* tetragonal BaMg3La2 (space group P4/mmm): PET-OMAD-S (machine-learned potential) lowest optical phonon at the zone centre (negative if imaginary) 53.53 cm⁻¹
* cubic ScAgCd2 (space group Fm-3m), same cell size and shape as ScAgZn2: SevenNet-l3i5 (machine-learned potential) lowest optical phonon at the zone centre (negative if imaginary) 144.2 cm⁻¹
* RbInS2 (space group I-4m2): PET-OMAD-S (machine-learned potential) lowest optical phonon at the zone centre (negative if imaginary) 63.21 cm⁻¹, mean lattice thermal conductivity at 300 K 2.207 W/(m K), lattice thermal conductivity across the c axis at 300 K 2.728 W/(m K), lattice thermal conductivity along the c axis at 300 K 1.166 W/(m K), mean lattice thermal conductivity at 300 K with a single isotope of each element 2.222 W/(m K)
* 4H hexagonal Ag, +2% biaxial strain parallel to (0001): DFT-r2SCAN lowest optical phonon at the zone centre (negative if imaginary) 52.63 cm⁻¹
* orthorhombic CrCu5 (space group Cmmm): DFT-r2SCAN (remark: not the ground state) lowest optical phonon at the zone centre (negative if imaginary) 149.9 cm⁻¹
* alpha-cristobalite AlPO4: DFT-r2SCAN lowest optical phonon at the zone centre (negative if imaginary) 55.13 cm⁻¹
* cubic PtFe2 (space group Fm-3m): DFT-PBEsol lowest optical phonon at the zone centre (negative if imaginary) 158.6 cm⁻¹
* orthorhombic SiH3Cl (space group Cmc2_1), P = 4 GPa: r2SCAN+D3(BJ) lowest optical phonon at the zone centre (negative if imaginary) 72.17 cm⁻¹